PBEsol on r2SCAN geometries gives Re dissolved in niobium nitride (NbN) (P-6m2, #187) (chemical potentials bounded by the elemental phases or spontaneous vacancy formation, competing compounds not considered) (remark: the same calculation in r2SCAN missed its lab check) an activation energy for Nb-vacancy-mediated diffusion at equilibrium under Nb-rich conditions, referenced to the most stable site of 6.73 eV and an equilibrium Ea for Nb-vacancy-assisted diffusion from the ground-state site, N-rich of 4.07 eV.
RPBE on r2SCAN geometries gives Na dissolved in diniobium nitride (Nb2N) (P-31m, #162) (chemical potentials bounded by the elemental phases or spontaneous vacancy formation, competing compounds not considered) (remark: the same calculation in r2SCAN missed its lab check) an activation energy for Nb-vacancy-mediated diffusion at equilibrium under Nb-rich conditions, referenced to the most stable site of 5.77 eV and an equilibrium Ea for Nb-vacancy-assisted diffusion from the ground-state site, N-rich of 4.55 eV.